Computed values

Task: estimate the r²SCAN result for Ge diffusion in bulk fcc Au (remark: this method missed its lab check).
Answer: activation energy for diffusion (including any defect formation energy) 0.65 eV

Q: What does GGA-PBEsol give for diffusion of Pt along the Σ9 (221)[1-10] symmetric tilt grain boundary of fcc Cu (remark: the same calculation in r2SCAN missed its lab check)?
A: The activation energy for diffusion along [1-10] (including any defect formation energy) is 1.17 eV and the activation energy for diffusion along [11-4] (including any defect formation energy) is 1.17 eV.

Q: What does GGA-PBEsol give for diffusion of H through the fcc Ag lattice (remark: the same calculation in r2SCAN missed its lab check)?
A: The activation energy for diffusion (including any defect formation energy) is 0.25 eV.

Task: estimate the GGA-PBEsol result for Mo self-diffusion in bulk Mo (remark: the same calculation in r2SCAN missed its lab check).
Answer: activation energy for diffusion (including any defect formation energy) 4.23 eV

Task: estimate the RPBE result for self-diffusion along the boundary of an hcp Ru (11-22)[1-100] symmetric tilt bicrystal (remark: the same calculation in r2SCAN missed its lab check).
Answer: activation energy for diffusion along [1-100] (including any defect formation energy) 3.89 eV, activation energy for diffusion along [11-2-3] (including any defect formation energy) 3.18 eV and change in diffusion activation energy from bulk to boundary (direction of lowest activation energy) -1.73 eV

Task: estimate the GGA-PBEsol result for C diffusion along the Σ5 (001) twist grain boundary in fcc Rh (remark: the same calculation in r2SCAN missed its lab check; may depend on the cell's width).
Answer: activation energy for diffusion along [-130] (including any defect formation energy) 1.15 eV, change in diffusion activation energy from bulk to boundary (direction of lowest activation energy) -0.67 eV and activation energy in the easiest direction minus the bulk value, plus the segregation energy -1.30 eV

Q: What does r²SCAN give for fluorine grain-boundary diffusion along the CSL Σ5 (210)[001] symmetric tilt boundary in face-centred cubic aluminum (remark: this method missed its lab check)?
A: The activation energy for diffusion along [001] (including any defect formation energy) is 0.44 eV, the activation energy for diffusion along [1-20] (including any defect formation energy) is 0.59 eV, the change in diffusion activation energy from bulk to boundary (direction of lowest activation energy) is -0.42 eV and the activation energy in the easiest direction minus the bulk value, plus the segregation energy is -1.20 eV.